Calculated properties

According to GGA-PBEsol, a (11-20)-oriented In5NP4 surface (space group R3m, no. 160) (slab thickness = 6.1 Å) has a specific surface energy of 0.67 J/m^2.
At the r²SCAN level, mercury substituting for silver (site 1 of 2) in Fr2Ag2HfSe4 (francium silver hafnium selenide) (space group C2, no. 5) (1 out of 8) shows a total spin moment ms of the cell of 1 μB and a largest local magnetic moment (spin contribution) of 0.241 μB.
At the GGA-PBEsol level, a neutral selenium-on-tin antisite (site 2 of 2) in Pb3Se2Sn3Te4 (space group P-1, no. 2) (simulation box of 36 atoms) shows a mean outward displacement of first-shell atoms from the defect site of -0.010 Å and a maximum host-atom displacement Δr_max of 0.314 Å.
At the r²SCAN level, niobium substituting for titanium in BaSrTiSe4 (barium strontium titanium selenide) (space group P2_1/m, no. 11) (1 out of 4) shows a total spin moment ms of the cell of 1 μB and a largest local magnetic moment (spin contribution) of 0.597 μB.